HSE gives Mo on Si's site in 4H-SiC (space group P63mc) (4H polytype, charge 0, spin 1, on the quasi-cubic site of Si, about C3v symmetry, nucleus: Mo with 4 C at 2.02 to 2.07 Å, part of the defect and with the most spin) (remark: not checked against measurements) a C$_{Q}$(⁹⁵Mo) of -0.82 MHz and an asymmetry parameter η of 0.00. r2SCAN on HSE06 geometries gives molybdenum at the indium position (Mo$_{In}$) in bixbyite indium oxide (space group Ia$\bar{3}$, No. 206) (charge +1, spin 1, on the In site with 6 O at a mean 2.19 Å, about C2 symmetry, nucleus: Mo with 6 O at 2.01 to 2.16 Å, part of the defect and with the most spin) (remark: not checked against measurements) a C$_{Q}$(⁹⁵Mo) of 6.98 MHz.